## SbGaSe2Te [R3m]
LDA results
mean atomic volume: 24.6 Å³ per atom